{"formula": "peroxy linkage formed by self-trapped holes (charge state +2) in an amorphous oxide of In and Zn in the atomic ratio 1:2", "case": "in the few-Å vicinity of a VBM O atom, initially threefold coordinated by Zn (1.87, 1.90, 1.92 Å)", "xc": "hybrid DFT (HSE06)", "remark": "a learned potential made the glass; not checked against measurements, and a related check on crystals missed; a single hole may be bound too weakly; one site in one model", "effective correlation energy U [eV]": -0.74}
{"formula": "oxygen interstitial (O_i) in amorphous In-Ga oxide with In:Ga = 1:1", "case": "averaged across sites", "xc": "HSE06 (relaxed in HSE06)", "remark": "a learned potential made the glass; not checked against measurements, and a related check on crystals missed", "effective correlation energy U [eV]": -0.67}
{"formula": "oxygen interstitial (O_i) in amorphous In-Zn oxide with In:Zn = 1:1", "case": "at a site where it rests at charge 0 as a peroxide ion, with O bonded to Zn at 2.04 Å, In at 2.21 Å, Zn at 2.27 Å, and O bonded to Zn at 2.07 Å, In at 2.17 Å, Zn at 2.28 Å", "xc": "DD-PBE0", "remark": "a learned potential made the glass; not checked against measurements, and a related check on crystals missed; a single hole may be bound too weakly; one site in one model", "effective correlation energy U [eV]": -0.38}
{"formula": "interstitial O in amorphous In-Zn oxide (In:Zn = 5:1)", "case": "at a site where it rests at charge 0 as a peroxide ion, with O bonded to In at 2.26 Å, In at 2.33 Å, and O bonded to Zn at 2.06 Å, In at 2.29 Å, In at 2.36 Å", "xc": "DD-PBE0", "remark": "a learned potential made the glass; not checked against measurements, and a related check on crystals missed; a single hole may be bound too weakly; one site in one model", "effective correlation energy U [eV]": -0.70}
{"formula": "oxygen interstitial (O_i) in a-InGaZnO4 quenched at a rate of 3 K/ps", "case": "averaged across sites", "xc": "HSE06 (relaxed in HSE06)", "remark": "a learned potential made the glass; not checked against measurements, and a related check on crystals missed", "effective correlation energy U [eV]": -0.66}
{"formula": "substitutional nitrogen impurity (N_O) in amorphous In-Ga-Zn-O of composition In:Ga:Zn = 1:1:4", "case": "on a fourfold-coordinated O site with Zn (1.87, 1.92, 1.93 Å) and In (2.24 Å) neighbors in the pristine host", "xc": "hybrid DFT (HSE06)", "remark": "a learned potential made the glass; not checked against measurements, and a related check on crystals missed; a single hole may be bound too weakly; one site in one model", "effective correlation energy U [eV]": -0.09}
{"formula": "molecular O2 trapped interstitially in an amorphous In/Ga/Zn oxide, In:Ga:Zn = 2:1:2", "case": "at the edge of a void, where it stays an S = 1 O2 molecule at net charge 0, one O with no metal neighbor and the other attached to Zn at 2.44 Å", "xc": "DFT (r2SCAN)", "remark": "a learned potential made the glass; not checked against measurements, and a related check on crystals missed; one site in one model; includes a lasting rearrangement of the glass; in a larger cell the conduction band may take its electrons", "effective correlation energy U [eV]": 0.47}
{"formula": "O-vacancy defect near the interface of an amorphous Al2O3 film on amorphous InGa3Zn2O8", "case": "site in the amorphous Al2O3 film, 1.9 Å off interface 2, CN = 2 (Al)", "xc": "DFT (r2SCAN)", "remark": "one site in one model; not converged with the cell's size; a lower structure may be missing; the same calculation in HSE06 missed its lab check", "spacing of the (q/q−1) and (q+1/q) charge transition levels, U_eff = ε(q/q−1) − ε(q+1/q), at q = +1 [eV]": -1.08}
{"formula": "substitutional nitrogen impurity (N_O) in amorphous In-Ga-Zn-O of composition In:Ga:Zn = 10:1:1", "case": "mean over 3 sites with 3 In around the replaced O", "xc": "hybrid DFT (HSE06)", "remark": "a learned potential made the glass; not checked against measurements, and a related check on crystals missed; a single hole may be bound too weakly", "effective correlation energy U [eV]": 0.57}
{"formula": "Al2O3/Al0.25Ga0.75N(0001) interface with a nearby nitrogen vacancy", "case": "6.1-Å depth in Al0.25Ga0.75N relative to interface 2, (000-1) (N-polar) Al0.25Ga0.75N face adjoining Al2O3, bonded to 1 Al plus 3 Ga atoms", "xc": "HISS", "remark": "one site in one model; the same calculation in HSE06 missed its lab check", "spacing of the (q/q−1) and (q+1/q) charge transition levels, U_eff = ε(q/q−1) − ε(q+1/q), at q = +2 [eV]": -0.04, "spacing of the (q/q−1) and (q+1/q) charge transition levels, U_eff = ε(q/q−1) − ε(q+1/q), at q = +1 [eV]": 2.87, "spacing of the (q/q−1) and (q+1/q) charge transition levels, U_eff = ε(q/q−1) − ε(q+1/q), at q = 0 [eV]": 0.23}
{"formula": "amorphous indium gallium zinc oxide (In:Ga:Zn = 1:1:2 in atomic ratio) with interstitial oxygen", "case": "at a site where it rests at charge 0 as a peroxide ion, with O bonded to Ga at 2.13 Å, Zn at 2.16 Å, In at 2.22 Å, and O bonded to Ga at 1.91 Å, Zn at 2.10 Å, Zn at 2.11 Å", "xc": "DFT (r2SCAN)", "remark": "a learned potential made the glass; not checked against measurements, and a related check on crystals missed; a single hole may be bound too weakly; one site in one model; includes a lasting rearrangement of the glass", "effective correlation energy U [eV]": -0.22}
{"formula": "C vacancy near the interface of SiO2 on 4H-SiC(11-20)", "case": "distance to interface 2: 2.2 Å, within 4H-SiC, site coordination: 4 Si", "xc": "DFT (r2SCAN)", "remark": "one site in one model; the defect moves or rebonds away from this site; a charge may be bound only by the small cell; the same calculation in HSE06 missed its lab check", "spacing of the (q/q−1) and (q+1/q) charge transition levels, U_eff = ε(q/q−1) − ε(q+1/q), at q = 0 [eV]": 1.75, "spacing of the (q/q−1) and (q+1/q) charge transition levels, U_eff = ε(q/q−1) − ε(q+1/q), at q = -1 [eV]": -0.35}
{"formula": "V_N near the interfaces of Si3N4 on polar-terminated Al0.25Ga0.75N", "case": "amorphous Si3N4 on Al0.25Ga0.75N(000-1) (N face), interface no. 2, 4.0 Å from the interface into the Si3N4, site with 3 Si nearest neighbours", "xc": "HISS", "remark": "one site in one model; the defect moves or rebonds away from this site; the same calculation in HSE06 missed its lab check", "spacing of the (q/q−1) and (q+1/q) charge transition levels, U_eff = ε(q/q−1) − ε(q+1/q), at q = 0 [eV]": -1.10}
{"formula": "oxygen interstitial (O_i) in amorphous In-Zn oxide with In:Zn = 2:1", "case": "at a site where it rests at charge 0 as a peroxide ion, with O bonded to In at 2.18 Å, In at 2.28 Å, In at 2.38 Å, In at 2.59 Å, and O bonded to In at 2.23 Å, In at 2.33 Å, In at 2.49 Å", "xc": "HSE06 (relaxed in HSE06)", "remark": "a learned potential made the glass; not checked against measurements, and a related check on crystals missed; one site in one model; a lower form of another sort isn't counted", "effective correlation energy U [eV]": -0.81}
{"formula": "substitutional nitrogen impurity (N_O) in amorphous In-Ga-Zn-O of composition In:Ga:Zn = 3:1:2", "case": "O site originally coordinated by three In atoms at 2.03, 2.05 and 2.08 Å", "xc": "DFT (r2SCAN)", "remark": "a learned potential made the glass; not checked against measurements, and a related check on crystals missed; a single hole may be bound too weakly; one site in one model; in a larger cell the conduction band may take its electrons; the holes would rather be in the valence band", "effective correlation energy U [eV]": 1.60}
{"formula": "amorphous indium gallium zinc oxide (In:Ga:Zn = 2:1:1 in atomic ratio) with interstitial oxygen", "case": "site that forms a peroxide in charge state 0, with one O bonded to Ga at 2.01 Å and In at 2.18 Å and the other to In at 2.20, 2.21 and 2.60 Å", "xc": "HSE06 (relaxed in HSE06)", "remark": "a learned potential made the glass; not checked against measurements, and a related check on crystals missed; one site in one model", "effective correlation energy U [eV]": -0.47}
{"formula": "amorphous indium gallium zinc oxide (In:Ga:Zn = 4:2:3 in atomic ratio) with interstitial oxygen", "case": "at a site where it rests at charge 0 as a peroxide ion, with O bonded to Ga at 1.96 Å, In at 2.19 Å, and O bonded to In at 2.09 Å, Zn at 2.19 Å, In at 2.64 Å", "xc": "hybrid DFT (HSE06)", "remark": "a learned potential made the glass; not checked against measurements, and a related check on crystals missed; a single hole may be bound too weakly; one site in one model; includes a lasting rearrangement of the glass", "effective correlation energy U [eV]": -0.05}
{"formula": "interstitial H near the interfaces of the Si(001)/SiO2/Hf0.5Zr0.5O2 stack", "case": "0.3 Å into the amorphous SiO2 from interface 4, the lower (001) face of Si against SiO2, bonded to 1 O at charge +1, bonded to 1 Si at charge -1", "xc": "HISS", "remark": "one site in one model; its depth differs with its charge; the same calculation in HSE06 missed its lab check", "spacing of the (q/q−1) and (q+1/q) charge transition levels, U_eff = ε(q/q−1) − ε(q+1/q), at q = 0 [eV]": -1.79}
{"formula": "O vacancy in the near-interface region of crystalline monoclinic HfO2(001) on amorphous SiO2", "case": "in monoclinic HfO2, 1.7 Å from interface 2, at a 3-Hf coordinated site", "xc": "HISS", "remark": "one site in one model; the same calculation in HSE06 missed its lab check", "spacing of the (q/q−1) and (q+1/q) charge transition levels, U_eff = ε(q/q−1) − ε(q+1/q), at q = 0 [eV]": 1.58, "spacing of the (q/q−1) and (q+1/q) charge transition levels, U_eff = ε(q/q−1) − ε(q+1/q), at q = -1 [eV]": -0.07}
{"formula": "Si dangling bond (backed by three N) near the interface of SiO2 on Si3N4", "case": "6.8 angstroms inside the Si3N4 (amorphous) from interface 1", "xc": "hybrid DFT (HSE06)", "remark": "one site in one model; a nearby site is lower; a lower state of another sort isn't counted; this method missed its lab check", "spacing of the (q/q−1) and (q+1/q) charge transition levels, U_eff = ε(q/q−1) − ε(q+1/q), at q = 0 [eV]": -0.41}
{"formula": "N dopant at the O site of amorphous In-Ga-O with cation ratio In:Ga = 2:1", "case": "oxygen site, original nearest neighbors: Ga 1.90 Å, In 2.14 Å, In 2.20 Å, In 2.43 Å", "xc": "HSE06 (relaxed in HSE06)", "remark": "a learned potential made the glass; not checked against measurements, and a related check on crystals missed; one site in one model", "effective correlation energy U [eV]": -0.29}
{"formula": "an O vacancy near the interface of Al2O3 on 4H-SiC(0001)", "case": "1.8 Å into the amorphous Al2O3 from interface 2, the C face, (000-1), of 4H-SiC against Al2O3, at a site bonded to 3 Al", "xc": "HISS", "remark": "one site in one model; the same calculation in HSE06 missed its lab check", "spacing of the (q/q−1) and (q+1/q) charge transition levels, U_eff = ε(q/q−1) − ε(q+1/q), at q = 0 [eV]": 1.06}
{"formula": "interstitial H near the a-Al2O3/a-SiO2 interface", "case": "on the a-SiO2 side, 5.1 Å from interface 1, bonds: 1 O at charge +1, 1 Si at charge -1", "xc": "hybrid DFT (HSE06)", "remark": "one site in one model; its depth differs with its charge; this method missed its lab check", "spacing of the (q/q−1) and (q+1/q) charge transition levels, U_eff = ε(q/q−1) − ε(q+1/q), at q = 0 [eV]": -2.61}
{"formula": "interstitial O near the a-Al2O3/a-InGaZnO4 interface", "case": "3.9 Å into the amorphous InGaZnO4 from interface 1, bonded to 1 Ga + 2 O at charge +2, bonded to 1 Ga + 2 In at charge -2", "xc": "hybrid DFT (HSE06)", "remark": "one site in one model; its depth differs with its charge; this method missed its lab check", "spacing of the (q/q−1) and (q+1/q) charge transition levels, U_eff = ε(q/q−1) − ε(q+1/q), at q = +1 [eV]": 0.56, "spacing of the (q/q−1) and (q+1/q) charge transition levels, U_eff = ε(q/q−1) − ε(q+1/q), at q = 0 [eV]": 0.52}
{"formula": "Si dangling bond backed by two Si and one Ge near the interface of the HfO2/SiO2 stack on Si0.5Ge0.5(001) strained to Si", "case": "0.6 Å deep in Si0.5Ge0.5, from interface 1 at its top (001) face bordering SiO2", "xc": "HISS", "remark": "one site in one model; the same calculation in HSE06 failed its lab check on Si and SiC", "spacing of the (q/q−1) and (q+1/q) charge transition levels, U_eff = ε(q/q−1) − ε(q+1/q), at q = 0 [eV]": 0.83}
{"formula": "Si dangling bond (backed by two Si and one O) near the interface of SiO2 on Si(001) under 1.5% biaxial compression", "case": "0.8 Å from interface 2 on the Si side", "xc": "hybrid DFT (HSE06)", "remark": "one site in one model; this method failed its lab check", "spacing of the (q/q−1) and (q+1/q) charge transition levels, U_eff = ε(q/q−1) − ε(q+1/q), at q = 0 [eV]": 0.69}
{"formula": "Si dangling bond backed by two Si and one O near the SiO2/Si0.75Ge0.25(001) interface, with the Si0.75Ge0.25 strained to Si", "case": "at a depth of 0.8 Å in the Si0.75Ge0.25 from interface 2", "xc": "TASK", "remark": "one site in one model; the same calculation in HSE06 failed its lab check on Si and SiC", "spacing of the (q/q−1) and (q+1/q) charge transition levels, U_eff = ε(q/q−1) − ε(q+1/q), at q = 0 [eV]": 0.92}
{"formula": "interstitial H near the interface of GeO2 on Ge(001)", "case": "1.7 Å into the amorphous GeO2 from interface 1, bonded to 1 O at charge +1, bonded to 1 H at charge -1", "xc": "hybrid DFT (HSE06)", "remark": "one site in one model; its rebonding leaves an atom further out short of a bond; the defect moves or rebonds away from this site; the H stays a proton, with its electrons on the stack's own atoms; its depth differs with its charge; this method missed its lab check", "spacing of the (q/q−1) and (q+1/q) charge transition levels, U_eff = ε(q/q−1) − ε(q+1/q), at q = 0 [eV]": -0.57}
{"formula": "oxygen interstitial (O_i) in amorphous Ga-Zn oxide with Ga:Zn = 5:1", "case": "at a site where it rests at charge 0 as a peroxide ion, with O bonded to Zn at 2.05 Å, Ga at 2.11 Å, Ga at 2.34 Å, and O bonded to Ga at 1.83 Å", "xc": "DFT (r2SCAN)", "remark": "a learned potential made the glass; not checked against measurements, and a related check on crystals missed; a single hole may be bound too weakly; one site in one model", "effective correlation energy U [eV]": -0.11}
{"formula": "molecular O2 trapped interstitially in an amorphous In/Ga/Zn oxide, In:Ga:Zn = 3:2:1", "case": "at a site next to a void, relaxing in charge state 0 to triplet O2 with one O–In bond of 2.50 Å and the other O not bonded to any metal", "xc": "hybrid DFT (HSE06)", "remark": "a learned potential made the glass; not checked against measurements, and a related check on crystals missed; one site in one model", "effective correlation energy U [eV]": 0.67}
{"formula": "peroxy linkage formed by self-trapped holes (charge state +2) in an amorphous oxide of In and Zn in the atomic ratio 1:3", "case": "on atoms up to a few Å from an O site at the VB top, whose original bonds to Zn measured 1.91, 1.93, 1.97 and 2.18 Å", "xc": "DFT (r2SCAN)", "remark": "a learned potential made the glass; not checked against measurements, and a related check on crystals missed; a single hole may be bound too weakly; one site in one model; the holes would rather be in the valence band", "effective correlation energy U [eV]": 0.01}
{"formula": "near-interface V_As at the cation-terminated In0.5Ga0.5As(001)/Al2O3 interface", "case": "7.9 Å in from the Al2O3-covered, cation-terminated bottom (001) surface of In0.5Ga0.5As, interface 2, site coordinated to 2 Ga and 2 In", "xc": "DFT (r2SCAN)", "remark": "one site in one model; the defect moves or rebonds away from this site; includes a wider rearrangement of the stack; not converged with the cell's size; the same calculation in HSE06 missed its lab check", "spacing of the (q/q−1) and (q+1/q) charge transition levels, U_eff = ε(q/q−1) − ε(q+1/q), at q = -2 [eV]": -0.09}